[HSE06, on the structure from r2SCAN, of the electrons alone, at long wavelengths] ZnSc3GaAl2O10 (C2/c, no. 15): refractive index in HSE06 = 1.903, birefringence in HSE06 = 0.062